{"formula": "SrCu₂O₂", "sg": "#141", "xc": "r2SCAN+U", "r2SCAN+U phonon thermal conductivity in the a direction at room temperature from Boltzmann transport theory [W/(m·K)]": 2.59, "b-axis κL at room temperature from the phonon BTE with r2SCAN+U [W/(m·K)]": 2.59, "κL along c at room temperature (r2SCAN+U, phonon BTE) [W/(m·K)]": 2.82, "maximum directional κL at room temperature from the r2SCAN+U phonon Boltzmann transport equation [W/(m·K)]": 2.82, "phonon mean free path at 50% cumulative lattice thermal conductivity at room temperature (BTE, r2SCAN+U) [nm]": 9.3, "directionally averaged isotopically pure lattice thermal conductivity κ_lat at room temperature from the Boltzmann transport equation with r²SCAN+U [W/(m·K)]": 2.68}